Computed values

[RPBE ΔSCF on r2SCAN+rVV10 geometries] bare TiN(100), surface Ti atom (bonded to 5 N, and to C of the adsorbate; 0.1 Å above the adsorbate-free surface's top heavy atom; one of 2 alike) beside the adsorbed product of the step AlMe2* → AlMe* + Me* (earlier: AlMe3 monomer dissociates at its bond to Me), coverage 0.86 per nm² (remark: its lab check passed, but had no case like this; the program warned about the relaxation's electronic state; the product may have lower forms): Ti 2p3/2 core-level shift with respect to the substrate line = 0.30 eV
[RPBE ΔSCF on r2SCAN+rVV10 geometries] TiSi2(001) (Strukturbericht C54, clean surface), surface Ti atom (bonded to 8 Si, and to Cl of the adsorbate; 0.1 Å above the adsorbate-free surface's top heavy atom; one of 2 alike) beside intact adsorbed WCl5, coverage 0.64 per nm² (remark: its lab check passed, but had no case like this; the thin slab distorts; the surface is metastable, as it has a lower form; at best metastable, as a reacted form is lower): Ti 2p3/2 core-level shift with respect to the substrate line = 0.65 eV
[r2SCAN ΔSCF on r2SCAN+rVV10 geometries] bare anatase TiO2(101), surface Ti atom (bonded to 5 O, and to I of the adsorbate; 0.6 Å below the adsorbate-free surface's top heavy atom) beside reacted SiH2I2 (split into H2ISi (on O and Ti) and I (on Ti)), coverage 0.86 per nm² (remark: its lab check passed, but had no case like this; other products may be lower; less sure for a transition metal in a compound): Ti 2p3/2 core-level shift with respect to the substrate line = -0.20 eV, initial-state contribution to the Ti 2p3/2 core-level shift relative to the substrate peak = 0.07 eV, final-state contribution to the Ti 2p3/2 core-level shift relative to the substrate peak = -0.27 eV